Calculated properties

bare W(110) versus amorphous HfO2 with 6.7 OH per nm², initial uptake of tetrakis(dimethylamido)hafnium after the inhibitor butanal (100 Pa; a layer with a one-molecule gap in each cell wherever it stays), precursor at 10 Pa
functional: transition-state theory on rev-vdW-DF2//r2SCAN+rVV10 (no better than guessing on published processes)
remark: this method missed its lab check on sticking probabilities; first steps on ideal surfaces, not a film's selectivity; one patch of a glass that a learned potential made; this approach missed its lab check on selectivity; uptake on HfO2 is rough; uptake on W(110) may be too high
log10 of the ratio of the uptake rate on W(110) to that on HfO₂ at 150 °C: -7.2
log10 of the ratio of the uptake rate on W(110) to that on HfO₂ at 250 °C: -7.9
log10 of the ratio of the uptake rate on W(110) to that on HfO₂ at 350 °C: -8.1